First-principles data

SG4 gives a neutral Li interstitial in Pt3SeS3Te2 in P3m1 (36-atom cell, from the pure elements) (remark: doubtful: it includes the strain energy of another functional's geometry) a defect formation enthalpy ΔH_f of -0.93 eV. BLYP gives a neutral native cobalt interstitial in Cs2CoS2F in #164 (24-atom supercell, elemental reference states) (remark: doubtful: it includes the strain energy of another functional's geometry) a defect formation enthalpy ΔH_f of 2.05 eV. DFT-LDA gives a neutral oxygen vacancy (next to 1 Ti and 1 Zr) in lead zirconium titanium oxide (Pb3Zr2TiO9) in #156 (30-atom supercell, elemental reference states) (remark: doubtful: it includes the strain energy of another functional's geometry) a defect formation enthalpy ΔH_f of 5.10 eV. HSE gives a neutral indium vacancy (site 3 of 3) in indium gallium aluminum phosphide (In3GaAl3P7) in #44 (28-atom supercell, elemental reference states) (remark: doubtful: it includes the strain energy of another functional's geometry) a defect formation enthalpy ΔH_f of 5.23 eV. N12 predicts that a neutral native chlorine interstitial in rubidium scandium indium chloride (RbScIn2Cl6) in #146 (30-atom supercell, elemental reference states) (remark: doubtful: it includes the strain energy of another functional's geometry) has a defect formation enthalpy ΔH_f of -0.04 eV. r²SCAN gives a neutral iron vacancy (site 1 of 3) in intermetallic Fe7Ni in #139 (Fe-rich environment, 32 atoms per supercell) a defect formation enthalpy ΔH_f of 1.58 eV. MACE-MPA-0 (machine-learned potential) predicts that a neutral Se vacancy (next to 2 Ac, 3 Na and 1 Y) in Na2AcYSe4 in P2/m (32-atom cell, from the pure elements) has a defect formation enthalpy ΔH_f of 3.98 eV. GGA-PBEsol gives a neutral rhodium vacancy (site 2 of 4) in rhodium copper boride (Rh4Cu2B3) in #38 (36-atom supercell, elemental reference states) a defect formation enthalpy ΔH_f of 2.67 eV. r2SCAN+SOC gives a neutral nitrogen vacancy (site 1 of 3) in Zr7C2N5 in #12 (42-atom supercell, elemental reference states) (remark: doubtful: it includes the strain energy of another functional's geometry) a defect formation enthalpy ΔH_f of 3.39 eV. PET-MAD-S 1.6 (machine-learned potential) gives a neutral native strontium interstitial in strontium palladium antimonide (Sr3Pd4Sb4) in #71 (33-atom supercell, elemental reference states) a defect formation enthalpy ΔH_f of 1.05 eV. r²SCAN predicts that a neutral yttrium vacancy in intermetallic LaYOs4 in #216 (48-atom supercell, elemental reference states) has a defect formation enthalpy ΔH_f of 4.16 eV. SOGGA gives a neutral indium vacancy (site 4 of 5) in intermetallic Ba2AgIn7 in #115 (30-atom supercell, elemental reference states) (remark: doubtful: it includes the strain energy of another functional's geometry) a defect formation enthalpy ΔH_f of 0.96 eV.